Computed values

Compound, Space group, System, Method, Surface energy per unit area [J/m^2]
triclinic Sn3HfMg2I14, "P1, no. 1", (0 0 1)-oriented surface, r2SCAN, 0.02